single-layer WS2 nanosheet, recoil ejection of S from the surface, kick 25° from the outward normal at a random open azimuth to the S atom, which has 3 S-W bonds to the surface and is outermost, 1.39 nm² cell at 0 K, one trajectory after a recoil of 6.614 eV by r2SCAN molecular dynamics => backward pull on the S atom 10.34 fs into the trajectory 4.30 eV/Å, backward pull on the S atom 21.75 fs into the trajectory 3.74 eV/Å, backward pull on the S atom 43.32 fs into the trajectory 1.53 eV/Å, backward pull on the S atom 77.3 fs into the trajectory 0.22 eV/Å, backward pull on the S atom 124.01 fs into the trajectory 0.10 eV/Å, backward pull on the S atom 174.97 fs into the trajectory 0.11 eV/Å